Crystal  Case  Theory  Remark  Electron barrier (interface that the polarization points away from) [eV]  Electron barrier (interface that the polarization points toward) [eV]  Hole barrier (interface that the polarization points away from) [eV]  Hole barrier (interface that the polarization points toward) [eV]
ferroelectric orthorhombic (Pca2_1) Hf0.5Zr0.5O2(001) sandwiched between RuAl(110) electrodes under short-circuit conditions  8 cation planes in the ordered alloy film, lattice mismatch taken up by straining the CsCl-type RuAl, sharp-interface monodomain model, polarization relative to the cubic fluorite parent  RPBE on r²SCAN+rVV10 geometries  the same calculation in HSE06 missed its lab check  1.51  1.40  2.65  2.76
w-GaN(0001) capacitor (Ir(111) electrodes, shorted, V = 0)  8-cation-plane slab, fcc Ir epitaxially strained to the slab, atomically abrupt contacts, no domain walls  r²SCAN+rVV10  the same calculation in HSE06 missed its lab check; in GaN, electron barriers came out too high and hole barriers too low  1.09  1.64  1.23  0.67
short-circuited Pt/PbTiO3/Pt heterostructure (tetragonal P4mm film, all layers (001)-oriented)  17 cation layers, PbO-terminated, -1% biaxial strain, fcc Pt strained to match the film, abrupt interfaces, single domain  r²SCAN+rVV10  the same calculation in HSE06 missed its lab check  1.40  0.97  0.65  1.08
wurtzite AlN(0001) capacitor with Ti-terminated TiB2(0001) electrodes under short-circuit boundary conditions  t_FE = 8 cation layers, TiB2 (AlB2 type) strained to match the FE, single domain, abrupt metal/FE interfaces  PBEsol in Quantum ESPRESSO on r²SCAN+rVV10 geometries  the same calculation in HSE06 missed its lab check  0.35  2.23  3.91  2.02
wurtzite Al0.67Sc0.33N(0001) capacitor with Zr(0001) electrodes under short-circuit boundary conditions  8 cation planes across the film, ordered cation sublattice with zigzag chains of the minority species, film's in-plane lattice imposed on hcp Zr, no domain walls  self-consistent HSE06 on r²SCAN+rVV10 geometries  the same calculation in HSE06 missed its lab check; an interface reacted; a hybrid is unreliable in the metal  0.53  0.59  3.62  3.56
wurtzite GaN(0001) film sandwiched between N-terminated HfN(111) electrodes under short-circuit conditions  thickness 8 cation planes, B1-HfN strained in plane to the ferroelectric, atomically sharp interfaces, monodomain  PBEsol with a finer k-mesh on r²SCAN+rVV10 geometries  the same calculation in HSE06 missed its lab check; an electrode reconstructed; sensitive to the k-mesh; a band edge is near the Fermi level in r2SCAN+rVV10, so carriers may spill into the film; in GaN, electron barriers came out too high and hole barriers too low  -0.16  0.25  2.06  1.65
MFM capacitor at 0 V (ferroelectric: Pca21 Hf0.5Zr0.5O2 (111), both electrodes: Cr (111))  6-cation-layer monodomain ordered-alloy film, abrupt interfaces, body-centered cubic chromium strained to match, cubic fluorite as the polarization reference  r²SCAN+rVV10  the same calculation in HSE06 missed its lab check; the electrode is strained by up to 6.0%; sensitive to spin  1.07  1.48  3.53  3.12
a shorted capacitor of polar (Pca21) Hf0.5Zr0.5O2 (001) between Ti-ended TiN(111) electrodes  8 cation planes thick, ordered alloy, rock-salt TiN strained to fit the film, abrupt single-domain model, polarization counted from cubic fluorite, with 1 O removed for each outermost cation at its top interface, polarized toward the top interface  r²SCAN+rVV10  the same calculation in HSE06 missed its lab check; a band edge is near the Fermi level in r2SCAN+rVV10, so carriers may spill into the film  0.82  0.16  3.75  4.42
a shorted capacitor of wurtzite Al0.67Sc0.33N (0001) between Ru(0001) electrodes  8 cation planes thick, ordered alloy with zigzag chains of the rarer cation, hcp Ru strained to fit the film, abrupt single-domain model  PBEsol with a finer k-mesh on r²SCAN+rVV10 geometries  the same calculation in HSE06 missed its lab check  1.17  1.44  1.68  1.42
w-Al0.67Sc0.33N(0001) capacitor (Mo(110) electrodes, shorted, V = 0)  8 cation planes thick, ordered alloy with zigzag chains of the rarer cation, bcc Mo strained to fit the film, abrupt single-domain model, with 2/3 N added for each outermost cation at its top interface, polarized toward the top interface  PBEsol with a finer k-mesh on r²SCAN+rVV10 geometries  the same calculation in HSE06 missed its lab check  0.83  1.35  2.04  1.52
a shorted capacitor of wurtzite Al0.67Sc0.33N (0001) between RuO2-ended SrRuO3(001) electrodes  8 cation planes thick, ordered alloy with zigzag chains of the rarer cation, cubic perovskite SrRuO3 strained to fit the film, single domain  spin-polarized r²SCAN+rVV10 on geometries relaxed without spin  the same calculation in HSE06 missed its lab check; the electrode is strained by up to 6.2%; an electrode reconstructed; an interface reacted; a band edge is near the Fermi level in r2SCAN+rVV10, so carriers may spill into the film  2.79  1.41  0.05  1.42
short-circuited Mo(110)/Pca2_1-Hf0.5Zr0.5O2(001)/Mo(110) heterostructure  down-polarized monodomain film of 8 cation planes, chemically ordered, abrupt contacts, mismatch taken up by straining the bcc Mo, cubic fluorite as the zero of P, top contact with a complete Al layer replacing the outermost cations and 1/2 O missing per cation replaced  TASK on r²SCAN+rVV10 geometries  the same calculation in HSE06 missed its lab check  3.06  1.79  2.28  3.55
short-circuited Al/KNbO3/Al heterostructure (tetragonal P4mm film, all layers (001)-oriented)  17 cation planes thick, ending in KO, fcc Al strained to fit the film, abrupt single-domain model  r²SCAN+rVV10  the same calculation in HSE06 missed its lab check; an electrode reconstructed; sensitive to the k-mesh; carriers spilled into the film in r2SCAN+rVV10, so barriers and fields reflect a pinned band edge, not the interface  -0.17  -0.42  2.14  2.39
wurtzite Al0.67Sc0.33N(0001) film sandwiched between Ti-terminated TiN(111) electrodes under short-circuit conditions  thickness = 8 cation planes, lower-concentration cation in ordered zigzag chains, misfit strain applied to the rock-salt TiN electrodes, abrupt interfaces and a single domain assumed  PBEsol in Quantum ESPRESSO on r²SCAN+rVV10 geometries  the same calculation in HSE06 missed its lab check; the electrode is strained by up to 5.6%  0.57  1.52  2.36  1.41
a shorted capacitor of polar (Pca21) HfO2 (001) between N-ended TaN(111) electrodes  8 cation planes thick, rock-salt TaN strained to fit the film, abrupt single-domain model, polarization counted from cubic fluorite  TASK on r²SCAN+rVV10 geometries  the same calculation in HSE06 missed its lab check; an electrode reconstructed  2.10  3.81  3.85  2.14
MFM capacitor at 0 V (ferroelectric: Pca21 Hf0.5Zr0.5O2 (001), both electrodes: W (001))  8-cation-layer monodomain ordered-alloy film, abrupt interfaces, body-centered cubic tungsten strained to match, cubic fluorite as the polarization reference  r²SCAN+rVV10  the same calculation in HSE06 missed its lab check; the electrode is strained by up to 5.2%  1.42  1.62  3.18  2.98
short-circuited W(110)/Pca2_1-HfO2(001)/W(110) heterostructure  abrupt single-domain model, 6 cation planes across the film, bcc W lattice-matched to the film by strain, cubic fluorite as the polarization reference  RPBE on r²SCAN+rVV10 geometries  the same calculation in HSE06 missed its lab check; the film is so thin that its interfaces distort its middle  1.75  2.00  2.87  2.62
MFM capacitor at 0 V (ferroelectric: Pca21 ZrO2 (111), both electrodes: W (111))  abrupt single-domain model, 6 cation planes across the film, bcc W lattice-matched to the film by strain, cubic fluorite as the polarization reference  PBEsol on r²SCAN+rVV10 geometries  the same calculation in HSE06 missed its lab check; the electrode is strained by up to 7.2%  0.68  0.83  3.18  3.03
wurtzite Al0.67Sc0.33N(0001) capacitor with Zr-terminated ZrB2(0001) electrodes under short-circuit boundary conditions  monodomain layer 8 cation planes thick, lower-fraction cation ordered into zigzag chains, abrupt junctions, ZrB2 (AlB2 prototype) strained to be commensurate with the layer  self-consistent HSE06 on r²SCAN+rVV10 geometries  the same calculation in HSE06 missed its lab check; carriers spilled into the film in r2SCAN+rVV10, so barriers and fields reflect a pinned band edge, not the interface; a hybrid is unreliable in the metal  -0.33  1.48  4.67  2.86
a shorted capacitor of polar (Pca21) HfO2 (001) between NiO2-ended LaNiO3(001) electrodes  8 cation planes thick, cubic perovskite LaNiO3 strained to fit the film, abrupt single-domain model, polarization counted from cubic fluorite  spin-polarized r²SCAN+rVV10 on geometries relaxed without spin  the same calculation in HSE06 missed its lab check; the electrode is strained by up to 6.6%; an electrode reconstructed; a band edge is near the Fermi level in r2SCAN+rVV10, so carriers may spill into the film  4.92  4.61  0.03  0.34
short-circuited Re(0001)/Pca2_1-ZrO2(001)/Re(0001) heterostructure  t = 8 cation layers, hcp Re strained to film, monodomain, abrupt interfaces, P = 0 for cubic fluorite  TASK on r²SCAN+rVV10 geometries  the same calculation in HSE06 missed its lab check; the electrode is strained by up to 6.0%  1.79  2.47  3.36  2.68
w-AlN(0001) capacitor (Rh(001) electrodes, shorted, V = 0)  8-cation-plane slab, fcc Rh epitaxially strained to the slab, atomically abrupt contacts, no domain walls  LDA on r²SCAN+rVV10 geometries  the same calculation in HSE06 missed its lab check  2.90  2.81  1.43  1.51
TaC/o-HfO2/TaC stack in short circuit ((001)-oriented Pca2_1 film, Ta-terminated (111) electrodes)  8-cation-layer film, NaCl-type TaC coherently strained to it, single domain, atomically abrupt interfaces, cubic fluorite as the polarization reference  PBEsol on r²SCAN+rVV10 geometries  the same calculation in HSE06 missed its lab check  1.17  1.74  3.25  2.69
a shorted capacitor of polar (Pca21) HfO2 (111) between Ir(111) electrodes  6 cation planes thick, fcc Ir strained to fit the film, abrupt single-domain model, polarization counted from cubic fluorite  PBEsol with a finer k-mesh on r²SCAN+rVV10 geometries  the same calculation in HSE06 missed its lab check  2.13  2.26  2.22  2.09
w-Al0.67Sc0.33N(0001) capacitor (Al(111) electrodes, shorted, V = 0)  16 cation monolayers, chemically ordered with zigzag rows of the minor cation, single-domain state, abrupt contacts to fcc Al strained onto the film  PBEsol with a finer k-mesh on r²SCAN+rVV10 geometries  the same calculation in HSE06 missed its lab check; an electrode reconstructed  0.65  0.83  2.18  1.99
wurtzite GaN(0001) film sandwiched between Ta-terminated TaC(111) electrodes under short-circuit conditions  film with 8 cation planes, rocksalt TaC coherently strained to it, no domain walls  r²SCAN+rVV10  the same calculation in HSE06 missed its lab check; an interface reacted; a band edge is near the Fermi level in r2SCAN+rVV10, so carriers may spill into the film; in GaN, electron barriers came out too high and hole barriers too low  0.50  0.19  1.83  2.14
w-Al0.67Sc0.33N(0001) capacitor (Pt(111) electrodes, shorted, V = 0)  8 cation planes thick, ordered alloy with zigzag chains of the rarer cation, fcc Pt strained to fit the film, abrupt single-domain model, with Al in place of all the outermost cations at its top interface, polarized toward the top interface  PBEsol on r²SCAN+rVV10 geometries  the same calculation in HSE06 missed its lab check  1.43  1.59  1.32  1.17
ferroelectric orthorhombic (Pca2_1) ZrO2(001) sandwiched between RuAl(110) electrodes under short-circuit conditions  8-cation-layer monodomain film, abrupt interfaces, CsCl-type RuAl electrodes strained to match, cubic fluorite as the polarization reference  RPBE on r²SCAN+rVV10 geometries  the same calculation in HSE06 missed its lab check  1.39  1.57  2.55  2.37
a shorted capacitor of polar (Pca21) Hf0.5Zr0.5O2 (001) between Ni(001) electrodes  8 cation planes thick, ordered alloy, fcc Ni strained to fit the film, abrupt single-domain model, polarization counted from cubic fluorite  LDA on r²SCAN+rVV10 geometries  the same calculation in HSE06 missed its lab check  1.79  1.95  2.19  2.04
a shorted capacitor of tetragonal (P4mm) BaTiO3 (001) between Pt(001) electrodes  9 cation planes thick, ending in TiO2, fcc Pt strained to fit the film, abrupt single-domain model, polarity named as it started  TASK on r²SCAN+rVV10 geometries  the same calculation in HSE06 missed its lab check; the film is so thin that its interfaces distort its middle; the film lost most of its polarization as it relaxed; carriers spilled into the film in r2SCAN+rVV10, so barriers and fields reflect a pinned band edge, not the interface  0.07  0.00  2.50  2.57
shorted MFM capacitor with a Pca21 ZrO2(001) ferroelectric layer and LaNiO3(001) electrodes (NiO2 termination)  8 cation planes thick, cubic perovskite LaNiO3 strained to fit the film, abrupt single-domain model, polarization counted from cubic fluorite  PBEsol on r²SCAN+rVV10 geometries  the same calculation in HSE06 missed its lab check; the electrode is strained by up to 5.7%; an electrode reconstructed; carriers spilled into the film in r2SCAN+rVV10, so barriers and fields reflect a pinned band edge, not the interface  3.82  3.58  0.03  0.27
a shorted capacitor of polar (Pca21) Hf0.5Zr0.5O2 (001) between B-ended ZrB2(0001) electrodes  8 cation planes thick, ordered alloy, AlB2-type ZrB2 strained to fit the film, abrupt single-domain model, polarization counted from cubic fluorite  LDA on r²SCAN+rVV10 geometries  the same calculation in HSE06 missed its lab check  1.66  2.01  2.37  2.03